Simulation summary

MgZn₇Se₈ in F4̄3m, zinc-site platinum (PtZn), alloy with ordered site occupancy, 4b crystallographic site with 4 adjacent selenium atoms, 2.47 Å away on average by DD-RSH-CAM → maximum stable charge state, q_max 1 e
amorphous ZrSiO4, one Kr atom, at one cell's lowest site, centred 2.41 Å from the nearest atom of the undisturbed glass, closest contact Kr to O 2.69 Å by r2SCAN+rVV10 (remark: not checked against measurements; a learned potential made the glass) → insertion energy (from the gas phase, negative when bound) 0.84 eV, change in zero-point energy on dissolution 0.02 eV
amorphous multicomponent oxide with In, Ga and Zn cations in a mole ratio of 2:3:1, Zn atom (bonded to 5 O; to 4 O without the defect; 2.34 Å from the defect) at interstitial H (charge -1; as a hydroxyl; nearest metals Zn at 2.3 Å, Zn at 2.4 Å, In at 2.6 Å, Ga at 2.6 Å and Ga at 2.7 Å) by LAK on r2SCAN geometries (remark: such values missed their lab check; a learned potential made the glass; metals trap two of the electrons, and in HSE06 such forms are almost never as stable as charge +1; includes a lasting rearrangement of the glass) → ⁶⁷Zn quadrupole coupling constant (C_Q) -9.0 MHz
pristine NiAl(110), ordered monolayer of the alcohol C18H38O (R-OH → RO* + ½ H2, R = octadecyl), grafting density 4.33 molecules/nm², 1 per simulation cell by optB88-vdW on rev-vdW-DF2 geometries (remark: not checked against measurements) → reaction energy per molecule relative to the uncoated surface and gas-phase molecules (negative = favorable) -3.14 eV
individual tin atom on otherwise adsorbate-free germanium (100) with rows of buckled dimers forming a p(2×2) structure, before reaction with the surface by DFT (PBEsol) (remark: the same calculation in r2SCAN+rVV10 missed its lab check; the program warned about an electronic state) → binding energy relative to the free atom (positive = bound) 3.29 eV
α-aluminium oxide, aluminum-site molybdenum (MoAl), charge -1, spin 1, about C3 symmetry, nucleus: O with 3 Al at 1.80 to 1.93 Å and 1 Mo at 2.10 Å, 2.1 Å from the atom with the most spin, mean of 3 alike by HSE06 hybrid DFT → smallest-magnitude principal value of the ¹⁷O hyperfine tensor -0.43 MHz, intermediate-magnitude principal value of the ¹⁷O hyperfine tensor -2.77 MHz, ¹⁷O HFC principal value A_ii (greatest in magnitude) 3.48 MHz, core-polarization contribution to the ¹⁷O isotropic hyperfine coupling constant 1.49 MHz
gaseous W(CO)4(NCMe), name: (acetonitrile)tetracarbonyltungsten by ωB97X-D3(BJ) → maximum C–W–N valence angle 131 deg
dissociation of adsorbed Si₃H₈ into adsorbed SiH₃SiHSiH₃ and H on Co/Si-terminated CoSi(100) with 8.5 preadsorbed Cl atoms per nm², in-plane cell area 1.17 nm² by r2SCAN+rVV10//rev-vdW-DF2 (remark: the same calculation in rev-vdW-DF2 missed its lab check on clean surfaces' barriers; the surface itself rearranges; the layer rearranges into a higher form than its reference, and a lower one may exist; the barrier may be too low, as DFT didn't follow the whole path; the slab's lower magnetic state isn't used) → reverse E_a relative to isolated adsorbed products 1.29 eV, energy of the activated complex relative to the reactant in the gas phase 0.88 eV
pristine (0001) facet of Ru, ordered monolayer of the carboxylic acid C19H38O2 (R-COOH → RCOO* + ½ H2, R = octadecyl), grafting density 5.29 molecules/nm², 1 per simulation cell by BEEF-vdW on rev-vdW-DF2 geometries (remark: this kind of calculation missed its lab check; such changes were mostly too negative) → work function shift relative to the uncoated surface -1.61 eV
wet-etch reaction in which aqueous OH⁻ breaks the Si-Si bond of silicon modeled as a Si(OH)₃-SiH₂F cluster, 3 extra explicit H2O, [etchant] = 1 M, associative pathway by ωB97M-V/C-PCM//B3LYP-D4 (remark: this method missed its lab check) → activation free energy at 25 °C (largest rise from the reactants or any earlier minimum) 46.9 kJ/mol, log10 k (Eyring, per bond, k in s⁻¹, 25 °C, 1 M etchant) 4.6
4H-carborundum, sulfur–titanium complex (SC–TiSi), 4H polytype, charge 0, spin 1, on the quasi-cubic site of C and the quasi-cubic site of Si, about C3v symmetry, nucleus: Si with 3 C at 1.84 to 1.86 Å and 1 S at 2.16 Å, 3.73 Å from the atom with the most spin, mean of 3 alike by DD-PBE0 on HSE06 geometries → N↑ − N↓ in the atom's Voronoi cell 0.036 electrons
diamond cubic elemental silicon in Fd3̄m, aluminum–platinum complex (AlSi–PtSi), lowest-energy configuration for each charge state by HSE06 hybrid DFT → minimum principal component of the elastic dipole tensor, charge state +1, Fermi level at the valence band maximum (positive for expansion) 0.6 eV, intermediate principal value of the elastic dipole tensor (positive = expansive) for charge state +1, Fermi level at the VBM 3.0 eV, P_max(q = +1, E_F = E_VBM), largest eigenvalue of the elastic dipole tensor (positive = expansion) 3.0 eV
intermediate in the aqueous cleavage of the Ge-H bond of Ge(SiH3)3-H (a cluster model of SiGe) by NH2O⁻, 3 further explicit waters, etchant at 1 mol/L, associative path; at this point: adduct by B3LYP-D4/C-PCM → internuclear distance of the scissile Ge–H bond to the leaving group 1.681 angstrom, Ge-O bond length (entering group) 2.240 angstrom, angle between the newly bound group and the leaving group at the reaction center 177 deg
TiAlN₂ in I4₁/amd, I bound to the Al vacancy by r2SCAN+rVV10 on rescaled r2SCAN geometries (remark: not checked against measurements; the small cell strains the interstitial, raising its energy; the lone vacancy reconstructs, with one Ti atom moved from its own site to a site of Al) → base-10 logarithm of the number of vacancies per host atom needed to bind half of the iodine atoms at 100 °C -57.0, base-10 logarithm of the number of vacancies per host atom needed to bind half of the iodine atoms at 400 °C -31.6, base-10 logarithm of the number of vacancies per host atom needed to bind half of the iodine atoms at 800 °C -19.8
α-quartz GeO2 in P3121, vacancy of O, net spin 0 μB at charge +2 and 1 μB at charge +1 by r2SCAN meta-GGA (remark: one charge is never the lowest (negative U); one vibration describes it poorly; such barriers missed their lab check, and real ones can be far lower) → classical hole capture barrier at charge +1 from the configuration coordinate diagram 0.01 eV
amorphous In-Ga-Zn oxide (In:Ga:Zn = 5:1:6), O atom (bonded to 2 In and 2 Zn; 3.26 Å from the defect) at an O vacancy holding one H (charge -1; as H on metal; the missing O was bonded to 1 In and 2 Zn; nearest metals Zn at 1.9 Å, Zn at 2.0 Å, In at 2.4 Å, In at 2.7 Å and Zn at 2.8 Å) by LAK on r2SCAN geometries (remark: such values missed their lab check; a learned potential made the glass; metals trap two of the electrons, and in HSE06 such forms are almost never as stable as charge +1) → ¹⁷O NMR quadrupolar coupling parameter C_Q 1.60 MHz
amorphous SiO₂ surface with an OH density of 4.1 nm⁻², etch step (*O)SiF3 + HF(g) + NH3(g) → *OH + NH3(g) + SiF4(g) (HF breaking the last Si-O back bond, with NH3 as the proton's relay; once the site has reacted with 2 HF), one Si at the site coordinated before the step to F at 1.57, 1.57 and 1.57 Å and O at 1.59 Å, 1.45 nm² simulation cell by r2SCAN+rVV10 (remark: one patch of a glass that a learned potential made; one site of one small amorphous model; the surface is metastable, as it has a lower form) → O-H distance of the newly formed bond in the product 0.96 angstrom
gallium zinc oxide (amorphous, 1 Ga per 2 Zn), O atom (neighbours Zn at 1.93 Å (which has 4 O), Zn at 1.94 Å (4 O), Zn at 1.96 Å (4 O), Zn at 2.05 Å (5 O); 2.56 Å from the defect) at an O vacancy (charge 0; the missing O was bonded to 1 Ga and 3 Zn; nearest metals Ga at 1.4 Å, Zn at 1.6 Å, Zn at 2.2 Å, Zn at 2.3 Å and Zn at 3.2 Å) by r2SCAN ΔSCF (remark: not checked against measurements; a learned potential made the glass) → O 1s XPS binding energy shift vs. the mean over O atoms in the defect-free film -0.31 eV
nickel monosilicide in Pnma, Al randomly substituted for Si, Si-site fraction 6%, overall site fraction 3.1/100 by DFT (PBEsol) → calculated density 6.07 g/cm^3, volume change relative to the perfect crystal with the same number of lattice sites (uncertainty at least 0.5 percentage points) 0.3 %
indium gallium oxide (amorphous, 3 In per 1 Ga), In atom (bonded to 6 O; 3.63 Å from the defect) at interstitial H (charge -1; as H on metal; nearest metals In at 1.7 Å, In at 2.1 Å, In at 2.9 Å, Ga at 3.0 Å and In at 3.6 Å) by HSE06 on r2SCAN geometries (remark: such values missed their lab check, which had only other elements; a learned potential made the glass; usually not the lowest form at this charge; includes a lasting rearrangement of the glass) → ¹¹⁵In nuclear quadrupole coupling constant (C_Q) 166 MHz
gaseous Pt(CO)(NCMe), name: (acetonitrile)(carbonyl)platinum by ωB97M-V//ωB97X-D3(BJ) (remark: not checked against measurements) → adiabatic electron affinity (rearranged anion) 0.49 eV
a-HfO₂ (6.7 F/nm²), surface Hf atom (bonded to 6 O, and to F of the adsorbate; 3.7 Å below the adsorbate-free surface's top heavy atom) beside intact adsorbed SiF4, surface coverage 0.84 nm⁻² by r2SCAN ΔSCF on r2SCAN+rVV10 geometries (remark: its lab check passed, but had no case like this; one small patch, and a learned potential made the glass; the surface is metastable, as it has a lower form; a bond of the surface opens; less sure for a transition metal in a compound) → XPS chemical shift of Hf 4f7/2 from the substrate component 0.40 eV, initial-state contribution to the Hf 4f7/2 core-level shift relative to the substrate peak 0.32 eV, final-state component of the Hf 4f7/2 CLS (referenced to the substrate line) 0.08 eV
[V(C₅H₇O₂)(H₂O)₄]²⁺ dissolved in water, octahedral, triplet, ligand bound by 2 carbonyl O; ligand, in any protonation state: acetylacetonate by ωB97M-V/SMD//B3LYP-D4 with no outer waters → IAO charge on V 1.51 e, intrinsic atomic orbital charge on the acetylacetonate ligand -0.30 e, average net charge per water ligand from IAO population analysis 0.20 e, IAO charge on the most positive H 0.450 e, atomic spin population of vanadium 1.98
gallium zinc oxide (amorphous, 2 Ga per 1 Zn), O atom (bonded to 2 Ga and 1 Zn; 3.93 Å from the defect) at interstitial H (charge -1; as H on metal; nearest metals Zn at 1.6 Å, Ga at 1.8 Å, Ga at 2.9 Å, Zn at 3.1 Å and Zn at 3.2 Å) by HSE06 on r2SCAN geometries (remark: such values missed their lab check; a learned potential made the glass; usually not the lowest form at this charge) → ¹⁷O NMR quadrupolar coupling parameter C_Q 5.74 MHz
Ru₂Al₃ in I4/mmm, isolated [110] nanowire with a diameter of 0.63 nm, made, 10 atoms per unit cell, composition Al₆Ru₄, T = 300 K, transport along the wire axis by PBEsol on rescaled r2SCAN geometries (remark: not checked against measurements) → ballistic Landauer conductance 4.79 G₀, ballistic conductance per unit area 1.20 ×10¹⁵ S/m², Sharvin conductance per unit area relative to the bulk value 2.31, bulk-normalized conductivity (CRTA, same τ as bulk) 1.59, ratio of majority-spin to total ballistic conductance 46 %
amorphous multicomponent oxide with In, Ga and Zn cations in a mole ratio of 4:1:1, In atom (bonded to 5 O and 1 H; to 6 O without the defect; 1.84 Å from the defect) at interstitial H (charge -1; as H on metal; nearest metals Zn at 1.8 Å, In at 1.8 Å, Zn at 3.2 Å, Ga at 3.4 Å and Ga at 3.7 Å) by LAK on r2SCAN geometries (remark: such values missed their lab check, which had only other elements; a learned potential made the glass; usually not the lowest form at this charge; includes a lasting rearrangement of the glass) → ¹¹⁵In nuclear quadrupole coupling constant (C_Q) 192 MHz
gas-phase abstraction reaction of SiH₂I₂ with CF₃ to give SiHI₂ and CHF₃ by ωB97X-D3(BJ) → entropy of activation at 298 K with respect to the free reactants (doublet channel, 1 bar standard state) -135.1 J/(mol K), ZPE correction to the doublet barrier height measured from the isolated reactants -7.3 kJ/mol
H-terminated Si₀.₅Ge₀.₅(100)-(2×1) (one H per dimer atom) after adsorption of 19.6 O atoms/nm², removal of one surface atom as GeO(g), surface area of 1.23 nm² per cell by rev-vdW-DF2//r2SCAN+rVV10 (remark: not checked against measurements; a rebuilt layer, which a real surface needn't reach; an upper bound; one random arrangement of the alloy) → removal energy of the most easily removed site found, with surface species providing any ligands 4.32 eV
Cu₃Al in Pmmn, freestanding 1.26 nm (100) film, a shorter than b, 6 atomic layers, 300 K, current along [010] by RPBE on rescaled r2SCAN geometries (remark: not checked against measurements) → ballistic conductance per unit width for a Fermi level shift of -0.2 eV 14.6 G₀/nm, ballistic conductance per unit width for a Fermi level shift of -0.1 eV 14.5 G₀/nm, ballistic conductance per unit width for a Fermi level shift of +0.1 eV 14.5 G₀/nm, ballistic conductance per unit width for a Fermi level shift of +0.2 eV 15.4 G₀/nm
bilayer of ZrSSe (S-Zr-Se from the bottom) in AbC AcB stacking, atomic planes listed from the bottom, A/B/C for anions and a/b/c for cations by rev-vdW-DF2 with spin-orbit coupling (remark: not checked against measurements) → VBM at Γ relative to the vacuum level above -5.857 eV, wavefunction weight on layer 1 from the bottom at the valence band edge E_v 58 %, wavefunction weight on layer 2 from the bottom at the valence band edge E_v 42 %, conduction band minimum at M relative to the top vacuum level -5.388 eV, layer 1 character of the conduction-band minimum (bottom layer = 1) 17 %, layer 2 character of the conduction-band minimum (bottom layer = 1) 83 %
Ir(acac)(CO)2 adsorbed on Ir(111) precovered with 5.0 C2H5 per nm², 1.61 nm² cell, acac: acetylacetonate by r2SCAN+rVV10//rev-vdW-DF2 (remark: the same calculation in rev-vdW-DF2 missed its lab check on clean surfaces) → E_ads (negative if bound) -2.03 eV, change in adsorption energy relative to the clean surface (positive = weaker binding) 1.53 eV
amorphous InGaZnO4 with 6.9 OH per nm², band of the O-H stretch of hydrogen-bonded OH bonded to Ga and In (one mode per cell) at the reacting site before the step O-GaMe2* + H2O → O-GaMe(OH)* + CH4 (earlier: GaMe3 binds at O-H and loses Me as CH4), 1.2 nm² cell by DFT (PBEsol) (remark: one small patch, and a learned potential made the glass) → mean internuclear distance r of the bonds taking part in the stretch 1.002 angstrom